Computed values

Ge3Si7C2 in P3m1, Sb substituting for Ge (next to 1 Ge and 3 Si), 1 in 12 by BLYP => density of electronic states g(E) within roughly 0.4 eV on either side of the Fermi level 0.122 states/eV per atom
Al7CaCu2Y2 in R-3m, Al-site Ga (6-fold site), 1 of 28 replaced by HISS => density of electronic states g(E) within roughly 0.4 eV on either side of the Fermi level 0.295 states/eV per atom
Mo3Se6TaTe2 in P3m1 by r²SCAN => density of electronic states g(E) within roughly 0.4 eV on either side of the Fermi level 0.202 states/eV per atom, DOS spin polarization near E_F -4.06 %, largest local magnetic moment (spin contribution) 0.381 Bohr magnetons
O4UY in I41/amd, U-site W, 1 of 4 replaced by GGA-PBEsol (remark: doubtful) => density of electronic states g(E) within roughly 0.4 eV on either side of the Fermi level 0.688 states/eV per atom, DOS spin polarization near E_F 76.56 %
Mo5CuAl2 in P-4m2, neutral Mo-on-Cu antisite, 32-atom cell by GGA-PBEsol => density of electronic states g(E) within roughly 0.4 eV on either side of the Fermi level 0.602 states/eV per atom
MnPd5Bi in P4/mmm, neutral Mn-on-Bi antisite, 28-atom cell by GGA-PBEsol => density of electronic states g(E) within roughly 0.4 eV on either side of the Fermi level 0.598 states/eV per atom, DOS spin polarization near E_F 17.98 %, total magnetization of the cell 22.06 Bohr magnetons, largest local magnetic moment (spin contribution) 4.173 Bohr magnetons
Bi3O2Sr7 in I4/mmm by MGGAC (remark: doubtful) => density of electronic states g(E) within roughly 0.4 eV on either side of the Fermi level 0.435 states/eV per atom
Zn3Zr in Pm-3m, neutral missing Zn atom, 32-atom supercell by TM => density of electronic states g(E) within roughly 0.4 eV on either side of the Fermi level 0.605 states/eV per atom